Simulation summary

Crystal  Space group  Case  Functional  Remark  Result
MgIn2SnO6  R3  carriers: holes  a model fitted to full electron-phonon transport (PBEsol, on bands fitted to HSE06's)  -  p-type PF_max (averaged over directions, model fitted to full electron-phonon matrix elements) 16 μW/(cm K²)
Y₂CuSe  R3̄m  -  r2SCAN+rVV10  -  bulk modulus B_0 74 GPa
MnB₄ (manganese tetraboride)  Pnnm  -  DFT (r2SCAN)  -  mean imaginary relative permittivity ε″ due to interband transitions in the 800–2500 nm range 13.4; volume-normalized absorption cross-section of a small spherical particle in water, averaged over λ = 700–1350 nm 4.136 μm² per μm³; volume-normalized absorption cross-section of a small spherical particle in water, averaged over λ = 400–700 nm 7.9 μm² per μm³
beta-chromium phosphate  -  -  Boltzmann equation in the hybrid HSE06  without scattering by spins  lattice thermal conductivity anisotropy ratio κ_max/κ_min at 300 K (BTE, HSE06) 1.34; κ_L along the lowest-κ direction at 300 K (HSE06, BTE) 27.22 W m⁻¹ K⁻¹; orientationally averaged κ_ph at T = 300 K from the BTE with HSE06 force constants 30.75 W m⁻¹ K⁻¹
BaNi2F6  Pnma  -  DFT (r2SCAN)  -  net spin moment 0.00 μB per atom
AgAl₃P₂Te₂  P4̄m2  -  DFT (r2SCAN)  -  formation energy -0.53 eV/atom
Bi₂RuO₆  P4₂/mnm  -  r2SCAN+DMFT at 600 K, paramagnetic, with an assumed rate for phonons  -  DMFT resistivity at 600 K 222 μΩ·cm; DMFT Seebeck coefficient at 600 K 6.1 μV K⁻¹
Ti₂NbPd  Fm3̄m  -  DFT (r2SCAN)  -  formation energy -0.25 eV/atom